Computed values

crystal	space group	case	theory	remark	result
NW	Pm3̄m	interstitial Sb diffusion	RPBE on r2SCAN geometries	not checked against measurements	migration barrier in all three dimensions 4.34 eV; transition-state solution energy of Sb, highest saddle, vs. elemental bulk Sb 10.00 eV; relative energy of the true interstitial configuration, referenced to the most stable configuration with the atom on a host site 0.61 eV; diffusion barrier between interstitial sites, excluding paths that rest on a host atom's site 3.73 eV
clean (101) face of TiO₂ in the anatase structure	-	surface Ti atom (bonded to 5 O, and to N of the adsorbate; 0.7 Å below the adsorbate-free surface's top heavy atom; one of 2 alike) beside intact adsorbed SiH(NMe2)3, at a coverage of 0.86/nm²	r2SCAN ΔSCF on r2SCAN+rVV10 geometries	its lab check passed, but had no case like this; its calibration, in a metal, may not carry over; at best metastable, as a reacted form is lower; less sure, as electrons probably drifted into a level that the hole pulls down; less sure for a transition metal in a compound	binding energy Eb of the titanium 2p3/2 level with respect to the vacuum level of the surface without adsorbates (calibrated to one measured line) 463.30 eV
amorphous gallium zinc oxide with an atomic Ga:Zn ratio of 2:1	-	O atom (neighbours Ga at 1.87 Å (which has 4 O), Ga at 1.89 Å (4 O), Zn at 1.99 Å (4 O)), undefected host, quenched structure no. 8	r2SCAN ΔSCF	not checked against measurements; a learned potential made the glass	O 1s chemical shift in binding energy, referenced to the average of all O sites in the defect-free film 0.19 eV
CZr	Fm3̄m	vacancy-assisted Rh migration, substitutional on the Zr site, paired with V_Zr	DFT (r2SCAN)	not checked against measurements	vacancy–solute binding energy, positive for attraction 1.96 eV
H-terminated Si(111) with 5.2 H per nm² replaced by F	-	one impact of a neutral 25 eV Ar atom, normal incidence, b(F) = 1.28 Å and b(Si) = 1.25 Å, with F 1.6 Å above and Si 0.1 Å below the top, Ts = 0 K	RPBE on r2SCAN geometries	not checked against measurements; an atom ended towards the impact's periodic image; one trajectory, not a mean	net reaction energy of the Ar impact, relaxed slab with Ar and all ejecta at rest, against the untouched slab and free projectile 9.11 eV
the reaction Si2Cl6* → 2 SiCl3* on Ni-terminated δ-Ni2Si(100) (axes b < a < c) precovered with 1.9 PF3 per nm²	-	1.05 nm² cell	r2SCAN+rVV10//rev-vdW-DF2	the same calculation in rev-vdW-DF2 missed its lab check on clean surfaces' barriers; close to its periodic image, so may depend on the cell's size; any barrier to entering the layer is left out; only an estimate, as no saddle converged	Ea,app (from the gas-phase reactant) -0.80 eV
amorphous indium zinc oxide with an atomic In:Zn ratio of 1:1	-	O atom (bonded to 3 In and 1 Zn; 3.28 Å from the defect) at interstitial H (charge -1; as a hydroxyl; nearest metals Zn at 2.5 Å, Zn at 2.7 Å, In at 2.8 Å, In at 2.8 Å and In at 3.0 Å)	LAK on r2SCAN geometries	such values missed their lab check; a learned potential made the glass; it may ionize in a larger cell; metals trap two of the electrons, and in HSE06 such forms are almost never as stable as charge +1; the sign means little, as η is near 1	electric quadrupole coupling constant C_Q of the O-17 nucleus -2.27 MHz
GaN	-	Fe-for-Ga substitution next to a B-for-Ga substitution, global-minimum configuration found for each charge state	DD-r2SCAN	not checked against measurements	relaxation volume ΔV_rel of the 0 charge state -11.9 Å^3; dE_f/dε for biaxial strain in the (001) plane, tension positive, q = 0 227 meV/%; minimum ∂E_form/∂ε over orientations, uniaxial tension along [100] with lateral relaxation, charge state 0 66 meV/%; rate of change of the formation energy with uniaxial-stress tensile strain along [100], q = 0, highest value over orientations 82 meV/%
reactant-side complex (gas-phase ligand exchange, Ru(CH₃)₂Cl₂ + Al(CH₃)₃ → Ru(CH₃)₃Cl + Al(CH₃)₂Cl)	-	2S+1 = 3	ωB97M-V//ωB97X-D3(BJ)	not checked against measurements	relative enthalpy at 298 K (vs. separated reactants) -77.2 kJ/mol
amorphous InGaZnO₄ (a-InGaZnO₄)	-	In atom (with a share of the trapped electrons; neighbours O at 2.13, 2.26, 2.32, 2.33 and 2.60 Å; nearest metal In at 2.93 Å; 2.01 Å from the defect) at an O vacancy with one H 4.2 Å away (charge -1; as H on metal; the missing O was bonded to 2 In, 1 Ga and 1 Zn; the metals nearest to the vacant site are In at 1.6 Å, In at 2.0 Å, Zn at 2.2 Å, Ga at 3.3 Å and Ga at 3.4 Å)	DFT (r2SCAN)	not checked against measurements; a learned potential made the glass; metals trap two of the electrons, and in HSE06 such forms are almost never as stable as charge +1; without the cell's charged background, about 0.2 eV higher per unit of positive charge; with the core hole its sign may differ	In 1s XPS binding energy shift (initial-state approximation) referenced to the mean of all In sites in the defect-free film 0.03 eV; defect-induced initial-state shift in the In 1s binding energy of the same atom 0.12 eV
AlOs	Pm3̄m	vacancy-assisted Pd migration, substitutional on the Os site, paired with V_Os	PBEsol on r2SCAN geometries	the same calculation in r2SCAN missed its lab check; an upper bound	diffusion activation energy at constant vacancy concentration 2.93 eV
NiSi	Pnma	Ge-O pair (Ge on Si's site and O off-centre on a vacant Ni site), MnP-type structure, 96-site supercell	RPBE on rescaled r2SCAN geometries	not checked against measurements; may include binding to the vacancy beside O; only an order of magnitude, with no vibrational entropy	log10 of the equilibrium association constant K = [XY]/([X][Y]) in dilute solution at 100 °C (pair and free-solute concentrations per host atom) 4.1; log10 of the equilibrium association constant K = [XY]/([X][Y]) in dilute solution at 400 °C (pair and free-solute concentrations per host atom) 2.5